- InAl$_{3}$N$_{3}$Sb [P3m1, #156]: r2SCAN density 4.655 g/cm³, mean distance to the nearest neighbour 2.023 Å, lattice constant a 3.201 Å, lattice constant c 14.45 Å, mean distance from the Sb site to its 4 nearest neighbours 3.083 Å
- Ni$_{2}$CuGa [I4/mmm, #139]: r2SCAN density 9.196 g/cm³, mean distance to the nearest neighbour 2.475 Å, lattice constant a 3.729 Å, lattice constant c 6.510 Å, mean distance from the Ga site to its 12 nearest neighbours 2.529 Å
- Ac$_{4}$Se$_{3}$SCl$_{4}$ [P-43m, #215]: r2SCAN density 5.890 g/cm³, mean distance to the nearest neighbour 3.100 Å, lattice constant a 7.191 Å, mean distance from S to its 4 nearest neighbours 3.072 Å, mean distance from Se to its 4 nearest neighbours 3.128 Å
- Al$_{2}$B$_{2}$As$_{3}$P [Pm, #6]: HSE06 density 3.993 g/cm³, mean distance to the nearest neighbour 2.155 Å, lattice constant a 5.893 Å, lattice constant b 3.576 Å, lattice constant c 6.540 Å, β of the conventional cell 90.15 °
- aluminum monoxycarbide (Al$_{2}$CO) [I-42d, #122]: r2SCAN density 3.054 g/cm³, mean distance to the nearest neighbour 1.922 Å, lattice constant a 4.409 Å, lattice constant c 9.173 Å, shortest distance from Al to another atom 1.909 Å; vs expt.: Al2CO (wurtzite type, P63mc): density = 3.09 g/cm³ (X-ray density, x-ray diffraction)
- Y2Se3 [C2/c]: r2SCAN density 4.759 g/cm³, mean distance to the nearest neighbour 2.828 Å, lattice constant a 7.192 Å, lattice constant b 12.13 Å, lattice constant c 7.050 Å, β of the conventional cell 109.7 °; vs expt.: Y2Se3 (Fddd): density = 5.13 g/cm³
- zirconium diphosphide (ZrP$_{2}$) [P6/mmm, #191]: PBEsol density 5.334 g/cm³, mean distance to the nearest neighbour 2.519 Å, lattice constant a 4.053 Å, lattice constant c 3.352 Å, mean distance from the P site to its 3 nearest neighbours 2.340 Å; vs expt.: ZrP2 (phase not stated): density = 5.1 g/cm³ (orthorhombic)
- Ir$_{2}$CuZn$_{3}$ [Cmmm, #65]: r2SCAN density 13.45 g/cm³, mean distance to the nearest neighbour 2.553 Å, lattice constant a 4.125 Å, lattice constant b 12.45 Å, lattice constant c 3.097 Å, mean distance from the Cu site to its 14 nearest neighbours 2.743 Å
- RuNiAg$_{2}$ [Fm-3m, #225]: PBEsol density 10.71 g/cm³, mean distance to the nearest neighbour 2.664 Å, lattice constant a 6.152 Å, mean distance from the Ag site to its 8 nearest neighbours 2.664 Å
- TiMn$_{2}$ [I4/mmm, #139]: r2SCAN density 7.193 g/cm³, mean distance to the nearest neighbour 2.466 Å, lattice constant a 2.886 Å, lattice constant c 8.744 Å, mean distance from the Ti site to its 8 nearest neighbours 2.553 Å
- ordered C$_{2}$Si$_{0.5}$Ge$_{2.5}$ [Cm, #8]: r2SCAN density 5.400 g/cm³, mean distance to the nearest neighbour 1.849 Å, lattice constant a 16.94 Å, lattice constant b 3.348 Å, lattice constant c 4.952 Å, β of the conventional cell 105.8 °
- ordered MnCoHf$_{0.5}$Zr$_{0.5}$Si$_{2}$ [C222, #21]: r2SCAN density 7.437 g/cm³, mean distance to the nearest neighbour 2.371 Å, lattice constant a 5.440 Å, lattice constant b 9.202 Å, lattice constant c 5.440 Å, mean distance from Co to its 4 nearest neighbours 2.223 Å
- HfV3S6 [R-3]: HSE06 density 4.464 g/cm³, mean distance to the nearest neighbour 2.321 Å, lattice constant a 9.058 Å, lattice constant c 16.45 Å, mean distance from V to its 9 nearest neighbours 2.578 Å
- Ta$_{4}$W$_{2}$Ru$_{3}$ [P-3m1, #164]: r2SCAN density 16.07 g/cm³, mean distance to the nearest neighbour 2.683 Å, lattice constant a 4.495 Å, lattice constant c 8.235 Å, mean distance from the Ru site to its first shell of neighbours 2.894 Å
- NOClF$_{4}$ [I4cm, #108], at 4.5 GPa: r²SCAN+D3(BJ) density 2.754 g/cm³, mean distance to the nearest neighbour 1.585 Å, shortest distance from Cl to its first shell of neighbours 1.731 Å, longest distance from Cl to its first shell of neighbours 1.875 Å, change in volume -12.68 %
- Zn$_{2}$Si [Fm-3m, #225], +1% biaxial strain in the (001) plane: r2SCAN density 5.259 g/cm³, mean distance to the nearest neighbour 2.535 Å, shortest distance from Zn to its first shell of neighbours 2.535 Å, longest distance from Zn to its first shell of neighbours 2.535 Å, strain normal to the (001) plane -1.224 %
- lanthanum yttrium oxide (LaYO$_{3}$) [P2$_{1}$/m, #11]: r2SCAN density 4.897 g/cm³, mean distance to the nearest neighbour 2.213 Å, lattice constant a 5.818 Å, lattice constant b 3.965 Å, lattice constant c 8.256 Å, β of the conventional cell 100.8 °
- BaGeF6 [R-3]: PBEsol density 4.157 g/cm³, mean distance to the nearest neighbour 1.914 Å, mean distance from the Ba site to its 6 nearest neighbours 2.616 Å; vs expt.: BaGeF6 (R-3m): density = 4.56 g/cm³
- Ti$_{2}$PtCuIn$_{2}$ [P-6m2, #187]: r2SCAN density 9.511 g/cm³, mean distance to the nearest neighbour 2.690 Å, lattice constant a 4.562 Å, lattice constant c 5.657 Å, mean distance from the Cu site to its 11 nearest neighbours 2.867 Å
- H2InF5 [P1]: r²SCAN+D3(BJ) density 3.735 g/cm³, mean distance to the nearest neighbour 1.369 Å, lattice constant a 4.078 Å, lattice constant b 4.213 Å, lattice constant c 5.773 Å, mean distance from the F site to its first shell of neighbours 1.475 Å
- Nb$_{4}$RuAlC$_{2}$ [P-6m2, #187]: r2SCAN density 7.660 g/cm³, mean distance to the nearest neighbour 2.340 Å, lattice constant a 3.091 Å, lattice constant c 13.72 Å, mean distance from the Nb site to its 3 nearest neighbours 2.182 Å
- Fr6S2IBr [P-6m2]: r2SCAN density 4.842 g/cm³, mean distance to the nearest neighbour 3.517 Å, lattice constant a 8.597 Å, lattice constant c 8.623 Å, mean distance from the S site to its 6 nearest neighbours 3.321 Å
- LuIn$_{3}$O$_{4}$F$_{4}$ [P1, #1]: r2SCAN density 7.121 g/cm³, mean distance to the nearest neighbour 2.152 Å, lattice constant a 5.256 Å, lattice constant b 5.387 Å, lattice constant c 5.482 Å, mean distance from In to its 7 nearest neighbours 2.229 Å
- BaMg$_{4}$O$_{5}$ [C2/m, #12]: r2SCAN density 4.264 g/cm³, mean distance to the nearest neighbour 2.106 Å, lattice constant a 10.05 Å, lattice constant b 3.077 Å, lattice constant c 8.622 Å, β of the conventional cell 113.2 °